Calculated properties

HISS predicts that the point defect Zn_Y⁰ in YRhZn in P31m, no. 157 (calculated in a cell of 27 atoms) has an electronic DOS in a window of about ±0.4 eV centered on the Fermi energy of 0.377 states/eV per atom. GGA-PBEsol predicts that SrYCr2O8 in I-4m2 has an electronic DOS in a window of about ±0.4 eV centered on the Fermi energy of 0.466 states/eV per atom, a spin polarization near EF of 57.18 % and a maximum spin magnetic moment on a single atom of 0.347 μB.